Computed values

Task: estimate the LDA result for a 6-layer stack of BN in Ab Ca Ab Ca Ab Bc stacking (sites lettered from the bottom, anions in capitals) (remark: not checked against measurements).
Answer: mean on-site electrostatic potential of layer 2 with respect to that of layer 1 (layers labeled from the bottom) -126.0 mV, mean on-site electrostatic potential of layer 3 with respect to that of layer 2 (layers labeled from the bottom) 136.6 mV, mean on-site electrostatic potential of layer 4 with respect to that of layer 3 (layers labeled from the bottom) -136.8 mV, mean on-site electrostatic potential of layer 5 with respect to that of layer 4 (layers labeled from the bottom) 142.5 mV and mean on-site electrostatic potential of layer 6 with respect to that of layer 5 (layers labeled from the bottom) 131.2 mV